Task: estimate the vdW-DF2 result for a tetragonal IrPd₈(001) slab [#139] (5.8 Å thick film).
Answer: electronic DOS in a window of about ±0.2 eV centered on the Fermi energy 2.100 states/eV per atom

Q: What does r2SCAN+D3(BJ) give for tetragonal Y₄Ga₂O [#139]?
A: The electronic DOS in a window of about ±0.2 eV centered on the Fermi energy is 0.342 states/eV per atom.

Q: What does r2SCAN+rVV10 give for an orthorhombic Sc₃Ir₂Co(010) slab [#65] (20.1 Å thick film)?
A: The electronic DOS in a window of about ±0.2 eV centered on the Fermi energy is 0.423 states/eV per atom, the spin polarization near the Fermi level is -11.56 % and the maximum spin magnetic moment on a single atom is 1.568 μB.

Task: estimate the r2SCAN meta-GGA result for a tetragonal RuRh₈(100) slab [#139] (4.0 Å thick film).
Answer: electronic DOS in a window of about ±0.2 eV centered on the Fermi energy 1.619 states/eV per atom